Simulation summary

At the DFT-r2SCAN level, RaBiO3 in Imma shows a crystallographic density Dx of 9.38 g/cm^3, an atomization energy per atom of 4.39 eV atom⁻¹ and a total DOS at the Fermi energy of 0.174 per eV per atom.
At the DFT-r2SCAN level, Y4Ni4Si7 (yttrium nickel silicide) in Cmcm shows a crystallographic density Dx of 5.27 g/cm^3, a formation energy with respect to competing phases of 33 meV atom⁻¹, an atomization energy per atom of 5.37 eV atom⁻¹ and a total DOS at the Fermi energy of 0.43 per eV per atom.